- dissociative ionization of gaseous CH3CHFCH3 into CH3CHFCH2 + H⁺ + 2 e⁻ by electron impact, parent molecule: 2-fluoropropane: CCSD(T)//ωB97X-D3(BJ) thermodynamic energy threshold E_thr at 0 K 17.98 eV
- gas-phase dissociative attachment (e + TaCl4(OAc) → OAc⁻ + TaCl4): ωB97M-V//ωB97X-D3(BJ) (remark: not checked against measurements) thermodynamic energy threshold E_thr at 0 K 1.09 eV
- dissociative ionization of gaseous RuCl3 into RuCl2 + Cl⁺ + 2 e⁻ by electron impact: r²SCAN-D4//ωB97X-D3(BJ) (remark: not checked against measurements) thermodynamic energy threshold E_thr at 0 K 15.82 eV
- ion-pair production in the gas phase (e + COCl2 → CCl2⁺ + O⁻ + e): r²SCAN-D4//ωB97X-D3(BJ) (remark: not checked against measurements) thermodynamic energy threshold E_thr at 0 K 14.73 eV